DFT results

Compound; Case; Theory; Remark; O 1s BE shift from the substrate signal [eV]
hydroxylated h-La₂O₃(0001) with 10.0 OH nm⁻²; "surface O atom (bonded to 2 La, and to Hf of the adsorbate; 0.2 Å below the adsorbate-free surface's top heavy atom) beside the adsorbed product of the step O-H* + Hf(NEtMe)4 → O-Hf(NEtMe)3* + HNEtMe, at a coverage of 0.83/nm²"; PBEsol ΔSCF on r²SCAN+rVV10 geometries; "its lab check passed, but had no case like this; one of several forms of this termination; the surface is metastable, as it has a lower form; the substrate's O line converged slowly; the product may have lower forms; a little less sure, as it converged slowly"; 0.53